First-principles data

Task: estimate the HSE06 result for Li2HgTe2 (Fdd2) (carriers: both).
Answer: least vertical distance from the electrons' band to the next, near its edge, in HSE06, up to 5 eV 0.09 eV, hole mass in HSE06, in the lightest direction 0.55 mₑ, hole mass in HSE06, in the heaviest direction 1.13 mₑ, assured density-of-states mass of the holes in HSE06 1.27 mₑ, complexity factor of the holes in HSE06 2.6 and assured complexity factor of the holes in HSE06 2.6

Q: What does HSE06 give for InSnSe3 (R-3, no. 148)?
A: The calculated band gap is 0.72 eV.

Task: estimate the r2SCAN result for Ca3SnBr3 (Pm-3m, no. 221).
Answer: density 3.47 g/cm³, energy above competing phases 140 meV/atom, cohesive energy 3.55 eV/atom and states at Fermi level 0.56 per eV per atom

Task: estimate the r2SCAN result for TiWN2 (P4/mmm).
Answer: net magnetic moment 0.00 μB/atom

Task: estimate the r2SCAN's bands fitted to HSE06's (with spin-orbit coupling) result for ordered CdSb0.5As0.5 (Pca21, no. 29).
Answer: band gap of the bands used, in HSE06 with spin-orbit coupling 0.39 eV

Q: What does r2SCAN+rVV10 give for W7Te6S8 (P-6, no. 174)?
A: The net magnetic moment is 0.00 μB/atom.

Q: What does the Bethe-Salpeter equation (on r2SCAN's bands) give for thallium(I) hexafluorophosphate (R-3, no. 148)?
A: The binding energy of the lowest singlet exciton by the Bethe-Salpeter equation is 1.495 eV, the height of the first bright exciton above the lowest singlet is 0.000 meV, the separation of the lowest singlet from the first that isn't dark is 0.000 meV, the total oscillator strength of the first bright exciton is 11.97 per nm³, the best-polarised oscillator strength of the first bright exciton is 17.9 per nm³ and the height of the lowest singlet exciton above the lowest triplet is 1750.5 meV.

Task: estimate the r2SCAN+rVV10 result for the (101) surface of SnSb2 (P4/mmm).
Answer: surface energy 0.56 J/m2

Task: estimate the r2SCAN result for CrMnSi4 (F222).
Answer: volume 11.6 Å³/atom

Q: What does r2SCAN give for Mo3N2 (P63/mmc, no. 194)?
A: The formation energy is -0.43 eV/atom.

Task: estimate the r2SCAN result for the (112) surface of Zr6ON2 (Pnnm).
Answer: work function 3.37 eV

Task: estimate the r2SCAN result for RbAu2In3 (P-3m1, no. 164).
Answer: density 7.58 g/cm³, cohesive energy 2.75 eV/atom and states at Fermi level 0.27 per eV per atom

Q: What does r2SCAN give for Ti4C3O (R-3m, no. 166)?
A: The phonon-limited resistivity at 300 K along the best direction in r2SCAN is 30.22 μΩ cm, the ratio of the highest to the lowest resistivity by direction in r2SCAN is 2.75, the phonon-limited resistivity at 77 K by Ziman's formula is 2.25 μΩ cm, the rise of the phonon-limited resistivity with temperature at 300 K in r2SCAN is 0.463 % per K, the Drude lifetime of the electrons at 300 K in r2SCAN is 8.9 fs and the plasma energy in r2SCAN is 3.78 eV.

Task: estimate the r2SCAN result for (Se4S2)(Se6)2 (P-1).
Answer: density 4.18 g/cm³, energy above competing phases 33 meV/atom and cohesive energy 2.54 eV/atom

Task: estimate the r2SCAN result for Mg3Sb2Se6 (C2/m, no. 12).
Answer: density 4.82 g/cm³, energy above competing phases 84 meV/atom and cohesive energy 3.16 eV/atom

Task: estimate the r2SCAN result for VMn3 (Immm) (remark: the magnetic order is undecided).
Answer: net magnetic moment 0.00 μB/atom